r²SCAN+rVV10 gives a Ta-on-Mg substitution (TaMg) in ordered Mg0.5Zn0.5Se [P-4m2] (alloy with ordered site occupancies) a Q_Bader(Ta), q = +3 of 1.93 e, a Q_Bader(Ta), q = +2 of 1.74 e, a Q_Bader(Ta), q = +1 of 1.51 e, a Q_Bader(Ta), q = 0 of 1.25 e and a Q_Bader(Ta), q = -1 of 1.32 e. r2SCAN predicts that Ta on Al's site in Al7BN8 [Cm] (an ordered alloy, on the 4b site with 4 N neighbours at a mean 1.90 Å) (remark: this charge state isn't settled) has a Q_Bader(Ta), q = -2 of 1.33 e.